We ran HLE16 on Bi₄Se₃O₄ in No. 38 and found that its computed energy band gap is 1.2 eV.